BEEF-vdW predicts that Hg-site Zn (Zn_Hg) in monoclinic Cd2HgS3 [Cc] (1/6 substitution) has a theoretical maximum gap around the Fermi energy of 0.768 eV and a theoretical energy of the lowest unoccupied state relative to the highest occupied state of 0.768 eV.
HSE06 predicts that the (10-10) surface of RhCo [P-3m1] (11.3 Å film) has a work function of 4.49 eV.